DFT results

mBJ predicts that monoclinic Sn4S2TeSe [Pm] (under biaxial strain of +1.2% in the (001) plane) has a hole effective mass (harmonic mean over directions) of 0.485 mₑ.
mBJ gives rhombohedral scandium yttrium oxide (ScYO3) [R3c] (remark: doubtful) a hole effective mass (harmonic mean over directions) of 4.308 mₑ.